the gas-phase ligand exchange YCp3 + AlCl3 → YCp2Cl + AlCpCl2 was studied in ωB97X-D3(BJ), where its Y-C distance (reacting bond in the first reactant) equals 2.64 Å, its Y-C Mayer bond order (reacting bond in the first reactant) equals 1.49, its Hirshfeld charge on the Y in the first reactant equals 0.56 e, its Al-Cl distance (reacting bond in the second reactant) equals 2.07 Å, its Al-Cl Mayer bond order (reacting bond in the second reactant) equals 1.27 and its Hirshfeld charge on the Al in the second reactant equals 0.54 e.
Within ωB97X-D3(BJ), an intermediate of the gas-phase ligand exchange YCp3 + AlCl3 → YCp2Cl + AlCpCl2 (S = 0, new bonds formed and old bonds not yet broken) is found to have a Y-C distance (bond that the reaction breaks) of 2.66 Å, a Y-C Mayer bond order (bond that the reaction breaks) of 0.49, a Al-Cl distance (bond that the reaction breaks) of 2.22 Å, a Al-Cl Mayer bond order (bond that the reaction breaks) of 0.74, a Y-Cl distance (bond that the reaction forms) of 2.67 Å and a Y-Cl Mayer bond order (bond that the reaction forms) of 0.49.